[DFT (r2SCAN)] KNi2As2 in C2/m: magnetic moment = 0.0 μB/atom